Calculated properties

| Compound | Space group | System | Method | Result | measured |
|---|---|---|---|---|---|
| gallium monoarsenide (GaAs) | #156 | neutral vacancy on the Ga sublattice (V_Ga), supercell of 36 atoms | DFT (PBE) | average nearest-neighbor outward relaxation at the defect site -0.179 Å; maximum host-atom displacement 0.321 Å | - |
| AlGa₂N₄Y | #166 | - | rev-vdW-DF2 | calculated energy gap 0.98 eV | - |
| Ge₂RbRu₂ | #70 | - | DFT (PBE) | cell length a 6.778 Å; b-axis length 10.63 Å; c lattice constant 12.37 Å; ρ 6.451 g/cm^3; mean nearest-neighbour distance 2.616 Å; min. internuclear distance 2.416 Å | - |
| rutile hafnium dioxide | #136 | (0 0 1) surface plane, slab thickness = 8.0 Å | DFT-LDA | electron affinity 2.56 eV | HfO2 (phase not stated): electron affinity 2.7 eV |